First-principles data

Calculations on MnFe6Ge in P-6m2 with r²SCAN (remark: doubtful: the cells may differ in a second way, such as a distortion that only some of them made, so their differences needn't come from the stated change) yield a D(E) averaged from about 0.2 eV below to about 0.2 eV above E_F of 0.518 states/eV per atom.
With r²SCAN, we obtain for Hf2Mn in I4/mmm a D(E) averaged from about 0.2 eV below to about 0.2 eV above E_F of 1.146 states/eV per atom, an average Fermi velocity of 2.842 10⁵ m/s, a Hill shear modulus of 51.90 GPa, a Young's modulus (Voigt–Reuss–Hill average) of 137.7 GPa, a stiffness matrix element C11 of 267.2 GPa and a stiffness matrix element C12 of 66.65 GPa.
With PBEsol, we obtain for MoBaSbO6 in P312, no. 149 a D(E) averaged from about 0.2 eV below to about 0.2 eV above E_F of 0.276 states/eV per atom.
Calculations on PdCo4 in R-3m, no. 166 (FM) with r²SCAN yield a D(E) averaged from about 0.2 eV below to about 0.2 eV above E_F of 0.758 states/eV per atom, a spin polarization near the Fermi level of -63.90 % and a largest on-site spin moment of 1.941 μB.
Calculations on IrTi in P4/mmm, no. 123 (-1.6% [001] uniaxial strain) with HSE06 yield a D(E) averaged from about 0.2 eV below to about 0.2 eV above E_F of 0.603 states/eV per atom, an average Fermi velocity of 5.561 10⁵ m/s and an applied uniaxial stress (σ > 0 for tension) of -3.863 GPa.
Calculations on ScTiPbN in P-3m1 (on the lattice of ScTiSnN) with SCAN+rVV10 yield a D(E) averaged from about 0.2 eV below to about 0.2 eV above E_F of 0.441 states/eV per atom.
With WC, we obtain for SnSc5Te4 in I4/m, no. 87 a D(E) averaged from about 0.2 eV below to about 0.2 eV above E_F of 0.628 states/eV per atom.
Calculations on Ni2AgSn6 in C2/m with PBEsol yield a D(E) averaged from about 0.2 eV below to about 0.2 eV above E_F of 0.428 states/eV per atom.
Calculations on Co2VGe in Fm-3m, no. 225 with PBEsol yield a D(E) averaged from about 0.2 eV below to about 0.2 eV above E_F of 1.183 states/eV per atom, an average Fermi velocity of 1.637 10⁵ m/s, a spin polarization near the Fermi level of 23.82 %, a Hill shear modulus of 64.21 GPa, a Young's modulus (Voigt–Reuss–Hill average) of 175.8 GPa and a stiffness matrix element C11 of 251.3 GPa.
Calculations on Mo5Ti3 in P4/mmm, no. 123 with optB88-vdW yield a D(E) averaged from about 0.2 eV below to about 0.2 eV above E_F of 1.019 states/eV per atom.
With vdW-DF2, we obtain for Al3NiRu2 in P4/mmm, no. 123 (+1.6% [001] uniaxial strain) a D(E) averaged from about 0.2 eV below to about 0.2 eV above E_F of 0.525 states/eV per atom.
Calculations on CoRhAu in P4/nmm with LDA (VWN) yield a D(E) averaged from about 0.2 eV below to about 0.2 eV above E_F of 1.351 states/eV per atom, a spin polarization near the Fermi level of -18.86 % and a largest on-site spin moment of 1.637 μB.